Simulation summary

formula	space group	system	theory	remark	result
SnInNi	I4/mmm	-	vdW-DF3-opt1	-	volume 19.2 Å³ per atom
Al5N2PAs2	R3m	at 8 GPa	r2SCAN	-	lattice constant a 3.518 Å; lattice constant c 44.28 Å; density 3.607 g/cm³; mean distance to the nearest neighbour 2.088 Å; shortest distance from Al to its first shell of neighbours 1.856 Å; longest distance from Al to its first shell of neighbours 2.357 Å
InCuSiTe3Se	P1	-	SCAN+rVV10	doubtful: it includes the strain energy of another functional's geometry	energy of formation -0.24 eV per atom
AuMoZr2	P4/mmm	-	MACE-MPA-0 (machine-learned potential)	-	volume 19.2 Å³ per atom
half-Heusler HfPtPb	F-43m	-	PET-OMat-S (machine-learned potential)	-	lowest optical phonon at the zone centre (negative if imaginary) 125.0 cm⁻¹; mean lattice thermal conductivity at 300 K 7.351 W/(m K); mean lattice thermal conductivity at 300 K with a single isotope of each element 7.384 W/(m K)
Ga2BaO4	P2_1	-	PBEsol	-	lowest optical phonon at the zone centre (negative if imaginary) 49.48 cm⁻¹; mean electronic relative permittivity 3.511; long-wavelength refractive index (mean over directions) 1.874
YTeF	R-3m	-	PBEsol	-	lowest optical phonon at the zone centre (negative if imaginary) 29.07 cm⁻¹
RbKS	P4_2/mmc	-	PBEsol	-	energy of formation -1.06 eV per atom
Sc3Ni2Zn	P4/mmm	-	HSE06	-	calculated band gap 0.00 eV
V3WC4	P-6m2	-	AM05	-	energy of formation -0.12 eV per atom
CrYF6	R-3	(0001) in-plane biaxial strain of -4.5%	HSE06	without LO-TO splitting	top optical phonon 635 cm⁻¹
WRu2Zn	Fm-3m	-	PBEsol	without LO-TO splitting	top optical phonon 246 cm⁻¹
AgSnGaF6	P312	at 10 GPa	PBEsol	-	volume 13.1 Å³ per atom
Sr2BaSb2	P-3m1	-	PET-OMAD-S (machine-learned potential)	-	shear modulus (Hill average) 13.40 GPa; Young's modulus (Hill average) 34.61 GPa; elastic constant C11 56.40 GPa; elastic constant C12 22.93 GPa; elastic constant C13 23.57 GPa; elastic constant C33 24.36 GPa
PbCdSr2S4	P2/m	-	PBEsol	-	static permittivity 26.7
ordered ZrS1.5Te0.5	P3m1	-	HSE06	doubtful: it includes the strain energy of another functional's geometry	energy of formation -1.55 eV per atom
SiSO	I212121	-	r2SCAN	-	volume 18.5 Å³ per atom
YGaF6	R-3	on the lattice of InGaF6	r2SCAN	-	static permittivity 7.4
Sn2Pt5	P4/mmm	-	M06-SX	-	density of states within about 0.2 eV of the Fermi level 0.123 states/eV per atom
Sr4SbPBr2	I-4m2	-	LDA	doubtful	mean electronic relative permittivity 7.236; long-wavelength refractive index (mean over directions) 2.690
CuZn5	R32	-	HISS	without LO-TO splitting	top optical phonon 224 cm⁻¹
VZrTaN3	P3	-	PBEsol	-	lowest optical phonon at the zone centre (negative if imaginary) 151.5 cm⁻¹; resistivity from phonons at 300 K (in the basal plane) 43.07 μΩ cm; resistivity from phonons at 300 K (along c) 47.58 μΩ cm; electron-phonon coupling constant λ 0.374; electrons' mean free path at 300 K 6.195 nm
Os2Ca2Ge2C	C2/m	applied [010]–[001] shear of +1.2%	PBEsol	-	density of states within about 0.2 eV of the Fermi level 0.346 states/eV per atom; energy relative to the unstrained cell 0.446 meV/atom; shear stress 0.674 GPa
RuMnP4	P2/m	-	MACE-MPA-0 (machine-learned potential)	-	energy of formation -0.54 eV per atom